| Formula | Space group | Theory | Electron effective mass [m0] |
|---|---|---|---|
| AuHg2InS4 | Pmn21 | PBEsol | 0.31 |